Q: What does rev-vdW-DF2 give for an adlayer of CO on Al-terminated γ-TiAl(110) (1.37 nm² cell) (remark: not checked against measurements)?
A: The average binding energy per adsorbate at 10.2 per nm², with negative meaning bound is -1.16 eV, the average binding energy per adsorbate at 13.1 per nm², with negative meaning bound is -1.00 eV, the average binding energy per adsorbate at 16.1 per nm², with negative meaning bound is -0.87 eV and the average binding energy per adsorbate at 17.5 per nm², with negative meaning bound is -0.82 eV.

Q: What does transition-state theory on PBE0-D3(BJ) give for the gas-phase reaction BH2I → BH + HI (remark: not checked against measurements; the saddle lies below the separated products)?
A: The log10(k∞/s⁻¹) at 200 °C is -31.6, the log10(k∞/s⁻¹) at 300 °C is -23.2 and the log10(k∞/s⁻¹) at 400 °C is -17.5.

Q: What does CCSD(T)//ωB97X-D3(BJ) give for the gas-phase ion-pair formation e⁻ + Ge2H6 → GeH3⁺ + GeH3⁻ + e⁻ (remark: not checked against measurements)?
A: The E_th (thermochemical, 0 K) is 9.34 eV.

Q: What does PBEsol give for the band of the antisymmetric Hf-O stretch of O bonded to three Hf (mixed with the skeletal bend at Hf bonded to seven O; antisymmetric Hf-O stretch of O bonded to two Hf; one mode per cell) at the reacting site after the step (O)2HfCl2* + H2O → (O)2HfCl(OH)* + HCl (earlier: HfCl4 binds at O-H and loses Cl as HCl, then the grafted group loses Cl as HCl to another O-H) on hydroxylated m-HfO2(-111) with 2.3 terminal and 2.3 bridging OH groups per nm² (1.3 nm² per periodic cell) (remark: the product may have lower forms)?
A: The average length of the stretching bonds is 1.957 Å.

Task: estimate the RPBE result for interstitial O at the coincidence interface of tetragonal WSi2(110) with N-terminated TiN(111) (one solute atom per 0.71 nm², matched at 4:9 surface cells, rotated by 0.2°, TiN strained by 1.2% and 0.4%) (remark: the same calculation in r2SCAN missed its lab check; an idealized interface, with no sites tried inside the TiN).
Answer: change in Griffith work of interfacial separation per solute atom (Rice-Wang, negative if embrittling), solute on the TiN fracture surface 1.44 eV

Q: What does LAK on r²SCAN geometries give for an O atom (bonded to 1 In and 3 Zn; 3.23 Å from the defect) at interstitial H (charge -1; as a hydroxyl; nearest metals Zn at 2.3 Å, Zn at 2.6 Å, Zn at 2.6 Å, Zn at 2.6 Å and Zn at 2.7 Å) in amorphous In-Zn oxide (In:Zn = 1:2) (remark: such values missed their lab check; a learned potential made the glass; it may ionize in a larger cell; metals trap two of the electrons, and in HSE06 such forms are almost never as stable as charge +1)?
A: The oxygen-17 quadrupolar coupling C_Q is -2.61 MHz.

Q: What does rev-vdW-DF2 give for an ordered monolayer of the amine C18H39N (R-NH2 → RNH2*, R = octadecyl) on bare (111) surface of Cu2O (4.84 molecules/nm², 3 per cell) (remark: this kind of calculation missed its lab check; such tilts were far too large; a non-stoichiometric surface may be more stable; not every molecule is bonded to the surface; includes a rearrangement of the surface)?
A: The average chain tilt angle with respect to the surface normal is 32.7 deg.

Task: estimate the LAK on r²SCAN geometries result for an In atom (neighbours O at 2.06, 2.10, 2.10, 2.14, 2.20 and 2.56 Å; nearest metal Ga at 3.10 Å; 2.64 Å from the defect) at interstitial H (charge +1; as a hydroxyl; nearest metals In at 2.6 Å, In at 2.6 Å, Ga at 2.8 Å, Zn at 3.1 Å and In at 3.1 Å) in a-InGaZnO4 (low density, 5.53 g/cc) (remark: such values missed their lab check, which had only other elements; a learned potential made the glass; includes a lasting rearrangement of the glass).
Answer: ¹¹⁵In NMR quadrupolar coupling parameter C_Q 273 MHz and η (EFG) 0.12

Task: estimate the rev-vdW-DF2 result for atomic C overlayer on the Al-Ru co-terminated (110) face of RuAl (slab cell with a surface area of 1.01 nm²) (remark: not checked against measurements; the surface itself rearranges; at best metastable in rev-vdW-DF2).
Answer: mean formation energy per adsorbate at 11.8 per nm², against CH4(g) and H2(g) 2.50 eV

Task: estimate the r²SCAN+rVV10 result for the reaction Si-H* + SiH3(NSi2H6) → Si-NSi2H6* + SiH4 (ligand's swap with surface hydrogen) on 2×1-reconstructed Si(100) surface with each dimer atom capped by a single hydrogen atom (A_cell = 1.18 nm²).
Answer: ΔZPE of adsorption prior to reaction 0.03 eV and ΔZPE (separated reactants → separated products) -0.03 eV

Q: What does r²SCAN + Landauer transport give for Cl at the Σ9 (221)[1-10] symmetric tilt grain boundary in fcc Cu (dopant on Cu site, 2.61 dopant atoms/nm²) (remark: this method missed its lab check on pure metals' clean boundaries)?
A: The segregation-induced change in GB specific resistance is 0.377 fΩ m², the Sharvin-corrected specific resistance is 0.625 fΩ m², the ⟨R⟩, average electron reflection probability is 41.6 % and the area-normalized Landauer conductance is 0.6655 ×10¹⁵ S/m².

Q: What does r²SCAN+rVV10 give for a Pbcn-phase HfO2 supercell with 3.12 Y and 3.12 Gd substituents per 100 cation sites and 1.56 charge-compensating vacancies per 100 O sites (σ = 0, single SQS configuration, Hf30YGdO63)?
A: The effective coordination number (ECN) of O is 2.9 and the d_mean(O), bond length is 2.084 Å.

Q: What does r²SCAN+rVV10//rev-vdW-DF2 give for SiH2CH3* → CH3* + SiH2* on W(110) (remark: the same calculation in rev-vdW-DF2 missed its lab check)?
A: The activation energy (E_a) relative to the adsorbed reactant state is 1.12 eV.

Q: What does r²SCAN+rVV10 give for the reaction Si-CH3 + HF → Si-F + CH4 of one molecule with one Si-CH3 bond in non-crystalline SiC hydrogenated to 42 at.% H (cell formula Si40C44H60) (at one 1.86 Å bond picked as typical, with the attacked Si bonded to 4 C, and the leaving C to 3 H and 1 Si at angles of 107°, 113° and 114° to the bond, with the molecule beside it, before it reacts) (remark: the glass is a bond-switching model)?
A: The atoms-in-molecules (AIM) charge on the Si undergoing attack is 2.75 e, the q_Bader(leaving C) is -0.74 e, the Bader effective charge of the F atom originating from the molecule is -0.80 e and the partial charge (Bader) on the transferred H is 0.72 e.

Q: What does rev-vdW-DF2 give for phosphorus adatom layer on the silicon-terminated CoSi2(111) surface (slab cell with a surface area of 1.12 nm²)?
A: The work function at a coverage of 8.1 per nm² is 5.23 eV, the average Bader charge per adsorbate at a coverage of 8.1 nm⁻² is -0.39 e, the work function at a coverage of 10.8 per nm² is 5.17 eV, the average Bader charge per adsorbate at a coverage of 10.8 nm⁻² is -0.31 e, the work function at a coverage of 13.5 per nm² is 4.95 eV and the average Bader charge per adsorbate at a coverage of 13.5 nm⁻² is -0.20 e.

Task: estimate the PBE0-D3(BJ)//ωB97X-D3(BJ) result for gaseous IrOBr4 (name: tetrabromooxoiridium) (remark: not checked against measurements; lacks the spin-orbit correction).
Answer: vertical IP 9.61 eV

Q: What does HSE06 on r²SCAN+rVV10 geometries give for a free-standing (110) slab of tetragonal (P42/nmc) ZrO2 with 6 cation layers (orientation referred to a 3.6 Å × 3.6 Å × 5.2 Å cell, 1×2 periodic cell, uncovered faces, symmetry kept fixed) (remark: not checked against measurements; keeps its phase only while its symmetry is held; the k-mesh can miss a band edge)?
A: The E_vac − E_VBM averaged over both surfaces is 8.73 eV, the depth of the conduction band minimum below the vacuum level, averaged over both faces is 3.58 eV and the theoretical VBM–CBM gap (counting any surface states) is 5.15 eV.

Q: What does HSE06 ΔSCF on r²SCAN geometries give for an In atom (with a share of the trapped electrons; neighbours O at 2.20, 2.22, 2.23, 2.41 and 2.61 Å; nearest metal Ga at 2.82 Å; 6.3 Å from the defect) at an O vacancy holding one H (charge -1; as H on metal; the missing O was bonded to 3 In and 1 Ga; nearest metals Ga at 2.0 Å, In at 2.3 Å, In at 2.3 Å, In at 2.8 Å and Zn at 3.5 Å) in amorphous In-Ga-Zn oxide (In:Ga:Zn = 3:2:1) (remark: not checked against measurements; a learned potential made the glass; it may ionize in a larger cell; metals trap two of the electrons, and in HSE06 such forms are almost never as stable as charge +1; includes a lasting rearrangement of the glass; without the cell's charged background, about 0.2 eV higher per unit of positive charge)?
A: The In 3d XPS binding energy shift vs. the mean over In atoms in the defect-free film is -0.99 eV.

Task: estimate the r²SCAN ΔSCF result for a Ga atom (with a share of the trapped electrons; neighbours O at 1.84, 1.85 and 1.92 Å; nearest metal Ga at 2.51 Å; 1.55 Å from the defect) at an O vacancy (charge 0; the missing O was bonded to 1 In and 3 Ga; nearest metals Ga at 1.4 Å, Ga at 1.5 Å, Ga at 2.4 Å, In at 2.4 Å and Ga at 3.2 Å) in amorphous In-Ga-Zn oxide (In:Ga:Zn = 1:3:2) (remark: not checked against measurements; a learned potential made the glass).
Answer: Ga 2p XPS binding energy shift vs. the mean over Ga atoms in the defect-free film -0.41 eV

Q: What does r²SCAN-D4//ωB97X-D3(BJ) give for the gas-phase dissociative electron attachment e⁻ + BiPh → Bi + Ph⁻ (remark: not checked against measurements)?
A: The E_th (thermochemical, 0 K) is 1.28 eV.

Task: estimate the r²SCAN+rVV10 result for SiH2Cl2/TiN(100), clean surface (molecular adsorption, coverage 0.86 nm⁻²) (remark: at best metastable, as a reacted form is lower in r2SCAN+rVV10).
Answer: E_def(surface) 0.47 eV, energy cost of distorting the adsorbate from its free geometry to its adsorbed geometry 2.79 eV, adsorbate-slab interaction energy, excluding deformation energies -5.06 eV, nonlocal dispersion contribution to the adsorption energy -0.45 eV, ΔZPE_ads 0.03 eV and highest harmonic wavenumber of the adsorbate 1880 1/cm

Task: estimate the PBE0-D3(BJ) on r²SCAN+rVV10 geometries result for the reaction B-O + H2O → B-OH + H-O of one molecule with one B-O bond in B/P co-doped amorphous silica (3 B and 2 P per 14 Si, Si28B6P4O75 supercell) (one 1.36 Å bond screened for low product energy, nearest neighbours 3 O for the attacked B and 1 B plus 1 Si for the leaving O, whose bond angle is 149°) (remark: the glass is a bond-switching model).
Answer: theoretical E_g(Γ) before the molecule arrives 7.81 eV, theoretical Γ-point electronic gap of the cell in the initial state (molecule in place, not yet reacted) 7.59 eV, theoretical zone-center band gap of the transition-state supercell 7.74 eV and theoretical Γ-point band gap of the product supercell 7.79 eV

Task: estimate the RPBE + Boltzmann transport result for delta-AuSn in P6_3/mmc, No. 194 (remark: the same calculation in r2SCAN missed its lab check).
Answer: EMFP at 295 K, ∥ a (ρλ product / phonon-limited resistivity) 9.11 nm, c-axis electron mean free path at 295 K, ρλ/ρ_ph 7.62 nm, current-weighted electron mean free path along the a axis at 295 K 9.18 nm and λ_e along c (current-weighted, T = 295 K) 8.76 nm

Task: estimate the PBEsol result for BaAl2Si2 in I4/mmm, No. 139 (structure optimized with r2SCAN).
Answer: ρλ along the a axis at constant λ 30.5 ×10⁻¹⁶ Ω m², ρ₀λ product along c (constant mean free path approximation) 34.9 ×10⁻¹⁶ Ω m² and product of bulk resistivity and electron mean free path ρ_0λ (constant λ, conductivity averaged over directions) 31.8 ×10⁻¹⁶ Ω m²